Task: estimate the HSE06 on r2SCAN+rVV10 geometries result for a free-standing (112)-oriented anatase TiO2 film (I41/amd, 6 cation layers thick) (no adsorbates) (remark: not checked against measurements; the k-mesh can miss a band edge).
Answer: ionisation energy (mean of both faces) 8.94 eV, electron affinity (mean of both faces) 5.09 eV and calculated band gap (counting any surface states) 3.84 eV

Q: What does r2SCAN+rVV10 give for wurtzite AlN doped with 33.3% Sc on the cation sites ((0001) film, +2% biaxial strain, Al32Sc16N48 SQS cell, homogeneous polarization switching via the h-BN-like structure) (remark: this method missed its lab check; real films switch at far lower fields)?
A: The intrinsic coercive field from the path's steepest slope (forward) is 13.7 MV/cm and the intrinsic coercive field from the path's steepest slope (backward) is 13.6 MV/cm.